Computed values

## orthorhombic Na<sub>2</sub>TaNbO<sub>6</sub> [Pmm2, #25], superlattice with a 1 + 1 repeat
r2SCAN meta-GGA results
average distance between Ta and its 6 nearest neighbours: 1.983 Å

## orthorhombic ordered Hf<sub>0.5</sub>Zr<sub>0.5</sub>V<sub>2</sub> [Pmma, #51], superlattice with a 2 + 2 repeat
r2SCAN meta-GGA results
average DOS within approximately ±0.4 eV of the Fermi level: 1.755 states/eV per atom